Simulation summary

Formula	Space group	Case	Method	Remark	Result
one N atom replacing one O atom in amorphous In-Ga oxide (In:Ga atomic ratio 2:1)	-	per-site values, averaged	DFT (r2SCAN)	a learned potential made the glass; not checked against measurements, and a related check on crystals missed	(-/+) transition level above the valence band 1.07 eV
free-standing 1T-PtSe$_2$ ML with SH in place of one Se atom	-	-	rev-vdW-DF2	such values missed their lab check	(0/+) donor level above the valence band 0.67 eV; donor ionization energy (0/+) 0.63 eV; vacuum-aligned ε(+1/0) -5.19 eV; acceptor ionization energy (-/0) 1.08 eV; (-/0) acceptor level below the conduction band 0.22 eV; vacuum-aligned ε(0/-1) -4.78 eV
ordered Hf$_{0.5}$Zr$_{0.5}$O$_2$	P2$_1$	lanthanum incorporated on the hafnium sublattice, ordered phase of the alloy	hybrid DFT (HSE06)	less sure for a partly filled d or f shell; the host's gap may be too narrow; not checked against measurements	(-/+) transition level above the valence band 0.95 eV; (-/+) transition level below the conduction band 4.79 eV
Si2N2O	Cmc21	vacancy of N, in its lowest form at each charge	hybrid DFT (HSE06)	the same atoms are lower as another defect; not checked against measurements	acceptor ionization energy (-/0) 3.58 eV; shift per unit pressure of the (0/-1) defect level measured from the valence band edge, E$_T$ − E$_V$ 20 meV/GPa; ∂(E$_{CBM}$ − ε(0/-1))/∂P 38 meV/GPa
nitrogen substituting for oxygen in amorphous In$_2$O$_3$	-	on a threefold-coordinated O site with In neighbors at 2.02, 2.10 and 2.16 Å in the pristine host	DFT (r2SCAN)	a learned potential made the glass; not checked against measurements, and a related check on crystals missed; one site in one model; in a larger cell the conduction band may take its electrons	(-/+) transition level above the valence band 1.09 eV
ZrO2	Pca21	C on Zr's site	DD-RSH-CAM	a charge may not be stable; the carriers may be the host's own	(3+/4+) transition level above the valence band 1.39 eV; (3+/4+) transition level below the conduction band 5.08 eV; (2+/3+) triple donor level above the valence band 1.52 eV; (2+/3+) triple donor level below the conduction band 4.95 eV
an extra Tl atom in amorphous Si3N4	-	mean over cells' lowest sites	DFT (r2SCAN)	not checked against measurements; a learned potential made the glass; charge or spin leaves the guest in some cells; the guest binds to a flaw of the glass in some cells; inside a band	(2+/3+) triple donor level above the valence band -0.34 eV
Al$_7$BN$_8$	Cm	zirconium incorporated on the aluminum sublattice, ordered-alloy cell, site 4b, N coordination number 4, mean interatomic distance to these N atoms 1.90 Å	DD-RSH-CAM	less sure for a partly filled d or f shell; the carriers may be the host's own; a charge may not be stable; this method missed its lab check	(3-/-) transition level above the valence band 5.61 eV; (3-/-) transition level below the conduction band 0.31 eV
YAl$_3$N$_4$	Cm	tantalum incorporated on the aluminum sublattice, atomically ordered alloy, substitution at the 2a Wyckoff site, 4 neighbouring N atoms, average site–N distance 1.95 Å	r2SCAN with HSE06 band edges	spin-orbit coupling matters here, and is left out; less sure for a partly filled d or f shell; the host's gap may be too narrow	(+/2+) double donor level above the valence band 2.92 eV; (+/2+) double donor level below the conduction band 0.79 eV; (0/+) donor level above the valence band 3.40 eV; donor ionization energy (0/+) 0.31 eV
O at an interstitial site in low-density amorphous InGaZnO$_4$, ρ = 5.24 g cm⁻³	-	site hosting a peroxide anion at net defect charge 0, cation–O distances 1.86 Å (Ga) and 2.18 Å (In) for one atom, 2.02 Å (Zn) and 2.18 Å (In) for the other	hybrid DFT (HSE06)	a learned potential made the glass; not checked against measurements, and a related check on crystals missed; one site in one model	(2-/0) transition level above the valence band 1.59 eV
additional antimony atom in the amorphous SiO$_2$ matrix	-	average of the lowest-energy sites of the cells	DFT (r2SCAN)	not checked against measurements; a learned potential made the glass	(2+/3+) triple donor level above the valence band 0.54 eV; (+/2+) double donor level above the valence band 1.40 eV; (0/+) donor level above the valence band 2.70 eV; acceptor ionization energy (-/0) 5.09 eV
zinc-blende GaP	F$\bar{4}$3m	nitrogen interstitial	r2SCAN with HSE06 band edges	a lower state may be missing	(0/+) donor level above the valence band 0.33 eV; donor ionization energy (0/+) 1.93 eV; acceptor ionization energy (-/0) 1.41 eV; (-/0) acceptor level below the conduction band 0.85 eV